| Crystal | Symmetry | System | Method | Volume [Å³ per atom] |
|---|---|---|---|---|
| Hf2ZrRh | P4/mmm | uniaxial strain ∥ [110]: +0.8% | HSEsol+SOC | 19.3 |